[r²SCAN] Fe3Co5 (space group #69): CIE L* = 78, a* value = 0.00, color parameter b* = -1, colour coordinate C* (CIELAB) = 1
[r²SCAN] Sr2Rh2Sn (space group #15): CIE L* = 78, a* value = 0.00, color parameter b* = 5, colour coordinate C* (CIELAB) = 5
[r²SCAN] MgTiPt (space group #164): CIE L* = 80, a* value = -4, color parameter b* = 9, colour coordinate C* (CIELAB) = 10
[r²SCAN] Sr3Ga2Ge2 (space group #12): CIE L* = 70, a* value = -2, color parameter b* = -3, colour coordinate C* (CIELAB) = 3
[r²SCAN] LuCuSn (space group P63mc): CIE L* = 81, a* value = -2, color parameter b* = 8, colour coordinate C* (CIELAB) = 8
[r²SCAN] ZrNb5C4 (space group #12): CIE L* = 76, a* value = 1, color parameter b* = 4, colour coordinate C* (CIELAB) = 4
[r²SCAN] SnP2 (space group #205): CIE L* = 75, a* value = 1, color parameter b* = -1, colour coordinate C* (CIELAB) = 1
[r²SCAN] BaCuP (space group #194): CIE L* = 70, a* value = 2, color parameter b* = 6, colour coordinate C* (CIELAB) = 7